F-terminated Si0.5Ge0.5(100)-(2×1) with one F per dimer atom, etch step H(g) → H (on the site's neighbour Si), with the surface's Si-Si parted (the first reaction of H• near the Ge-Si back bond of (*Ge)(*Si)(*SiF)GeF), near the site: one Si that starts bonded to Si at 2.34, Si at 2.37, Si at 2.37 and Ge at 2.40 Å, 1.22 nm² cell | r²SCAN+rVV10 (remark: one random arrangement of the alloy) | r(Si–H) (newly formed bond, product): 1.51 angstrom